Computed values

SnTe (No. 221), P = 8 GPa
functional: GGA-PBEsol
N(E) within ~0.2 eV of EF: 0.599 states/eV per atom
mean Fermi speed: 10.18 10⁵ m/s

Ni12AlSi3 (No. 123), +1.5% uniaxial deformation along [001]
functional: r²SCAN
lattice parameter a: 3.461 Å
c-axis length: 14.13 Å
calculated density: 8.002 g/cm^3
⟨dNN⟩: 2.440 Å
minimum first-shell distance around Al: 2.447 Å
distance from aluminum to the furthest atom in its first coordination sphere: 2.520 Å

ZnCd4S4Se (P1)
functional: sX-LDA
theoretical smallest valence-to-conduction band gap at the same k-point: 1.748 eV

TiSe3 (No. 63), (010) plane strained biaxially by -2.4%
functional: r²SCAN+D3(BJ)
N(E) within ~0.2 eV of EF: 0.159 states/eV per atom
energy relative to the unstrained structure: 11.46 meV/atom
average in-plane stress (tensile positive): -3.217 GPa